Computed values

Ru(0001) (clean surface), tricarbonyl(2,3-dimethylbutadiene)ruthenium adsorbed on a full inhibitor layer of acetylacetone (enol) (bound by Hacac → C5H7O2* + ½ H2; 2.5 per nm²), slab cell with a surface area of 1.57 nm² by r2SCAN+rVV10 (remark: not checked against measurements; it binds more strongly between the inhibitors) -> non-dissociative adsorption energy (negative if bound) -0.79 eV
rhombohedral YOF, S_F, chemical potentials referenced to the elemental phases by HSE (remark: not checked against measurements) -> formation energy ΔE_f with the Fermi level at the center of the bandgap 6.28 eV, stable charge state q at midgap E_F -1 e, formation energy in the +1 charge state with the Fermi level at the valence band maximum 4.64 eV, formation energy in the -1 charge state with the Fermi level at the valence band maximum 9.59 eV
gas-phase dissociative ionization e⁻ + Ru(allyl)Cl(CO)2 → RuCl(CO)2 + allyl⁺ + 2 e⁻ by B2GP-PLYP-D3(BJ)//ωB97X-D3(BJ) (remark: not checked against measurements) -> 0 K thermochemical threshold energy 10.49 eV
initial complex of Nb(CH3)3Cl2 with SiH2Cl2 on the gas-phase ligand-exchange pathway to Nb(CH3)2Cl3 + SiH2ClCH3, 2S+1 = 1 by r2SCAN-D4//ωB97X-D3(BJ) (remark: not checked against measurements) -> H − H(separated reactants) at 298 K -9.0 kJ/mol
3C-SiC (F-43m), Gd on C's site by r2SCAN with HSE06 band edges (remark: this method missed its lab check) -> most positive thermodynamically stable charge state 4 e
(2×1)-reconstructed Si(100) carrying one H on every dimer atom, etch step (*Si)2(*SiH)GeH + HCl(g) → (*Si)(*SiH)GeHCl + *SiH (HCl breaking the Ge-Si back bond; Ge in place of the reacting Si atom), A = 1.18 nm² per surface cell by ωB97M-V//r2SCAN+rVV10 (remark: not checked against measurements) -> energy of reaction, separated reactants to product 0.09 eV
Sc4NCl6 (Pbam), r2SCAN structure, axes c < a < b by HSE -> areal ballistic conductance for transport normal to the (001) plane 0.316 ×10¹⁵ S/m², areal ballistic conductance for transport normal to the (100) plane 0.0320 ×10¹⁵ S/m², areal ballistic conductance for transport normal to the (010) plane 0.0320 ×10¹⁵ S/m², areal ballistic conductance for transport normal to the (110) plane 0.0313 ×10¹⁵ S/m², areal ballistic conductance for transport normal to the (101) plane 0.303 ×10¹⁵ S/m², areal ballistic conductance for transport normal to the (011) plane 0.304 ×10¹⁵ S/m²
gaseous InH(OMe)2⁻, doublet, anion of: hydridodimethoxoindium by ωB97X-D3(BJ) -> zero-point energy 2.346 eV